Simulation summary

formula & space group & system & method & remark & isotropic hf interaction constant a of ⁶⁹Ga [MHz] & ⁶⁹Ga anisotropic hyperfine parameter b (A∥ = a + 2b) [MHz] \\
\hline
wurtzite gallium(III) nitride & P6$_{3}$mc, no. 186 & point defect Mo$_{Ga}$, charge +2, spin 1/2, about Cs symmetry, nucleus: Ga with 4 N at 1.92 to 2.03 Å, 3.22 Å from the atom with the most spin, mean of 2 alike & PBEsol on HSE06 geometries & the isotropic part lacks core polarization & 96.7 & 5.12 \\
β-gallia & - & Li$_{Ga}$–Si$_{Ga}$, charge +1, spin 1, on the Ga site with 4 O at a mean 1.84 Å and the Ga site with 4 O at a mean 1.84 Å, about C1 symmetry, nucleus: Ga with 6 O at 1.91 to 2.09 Å, 2.0 Å from the atom with the most spin & PBEsol on HSE06 geometries & the isotropic part lacks core polarization & -41.8 & -0.25 \\